an N dangling bond (backed by two Si) near the interface of Si3N4 on GaN(1-100), 3.4 Å into the amorphous Si3N4 from interface 2, total charge 0, reaction: N• + H2 → N-H + H
functional: RPBE
remark: one path at one site in one model; the released atom ends up bonded, not free; more than one step, with one saddle converged; not checked against measurements
ΔE_TS vs. DB⁰ + H2(g): 0.99 eV

cubic In3AlAs4 [P-43m, #215], aluminum-site rhodium (RhAl), ordered alloy
functional: HSE06
minimum Rh–As interatomic distance in charge state 0: 2.41 Å
displacement of Rh from the lattice site in charge state 0: 0.01 Å
minimum Rh–As interatomic distance in charge state -1: 2.45 Å
displacement of Rh from the lattice site in charge state -1: 0.01 Å

non-crystalline Ga-Zn oxide of metal composition Ga:Zn = 1:5, Ga atom (bonded to 4 O; 3.95 Å from the defect) at interstitial H (charge +1; as a hydroxyl; nearest metals Zn at 2.6 Å, Zn at 2.6 Å, Zn at 2.7 Å, Zn at 3.1 Å and Ga at 3.4 Å)
functional: LAK on r²SCAN geometries
remark: such values missed their lab check; a learned potential made the glass; includes a lasting rearrangement of the glass; the sign means little, as η is near 1
⁷¹Ga quadrupolar coupling constant C_Q: -14.6 MHz

bare Al(111), ordered monolayer of C6H6O (R-OH → RO* + ½ H2, R = phenyl), 3.63 molecules per nm², 1 per cell
functional: rev-vdW-DF2
average number of bonds between adsorbate and surface, N_b: 1 per molecule
molecule–substrate bond length d(O–Al): 1.77 Å

the aqueous cleavage of the Ga-O bond of Ga(OH)F(H2O)-OGa(OH)2(H2O) (a cluster model of Ga2O3) by HF with H3O⁺, 3 further explicit waters, etchant at 1 mol/L, its parts already together, a path on which the metal first binds the new group
functional: ωB97M-V/C-PCM//B3LYP-D4
remark: this method missed its lab check; includes the metal's uptake of water; the metal may hold too few waters; forms with a further bridge, which can be much lower, were left out
G_rel of the product complex (25 °C, reference: infinitely separated reactants): -70.7 kJ mol⁻¹

AlFI2* dissociation to AlI2* + F* on the (110) face of Al-terminated D0₂₃ (ZrAl3-type) ZrAl3
functional: RPBE//rev-vdW-DF2
remark: this method puts whole depositions too far uphill
ΔE_rxn (species adsorbed separately): 0.15 eV

bare, unpassivated (110) InP, C atom (bonded to 3 H and Si; one of 2 alike) of intact adsorbed SiMe2(NMe2)2, coverage = 0.68/nm2
functional: PBEsol ΔSCF on r²SCAN+rVV10 geometries
remark: its lab check passed, but had no case like this
E_B(C 1s) (adsorbate-free surface E_vac = 0, calibrated to one experimental line): 289.48 eV

interstitial O in amorphous Ga-Zn oxide (Ga:Zn = 2:1), mean over sites
functional: HSE06 (relaxed in HSE06)
remark: a learned potential made the glass; not checked against measurements; a lower hop is often missed
lowest single-hop barrier (charge -2, the spare oxide ion moves on): 0.99 eV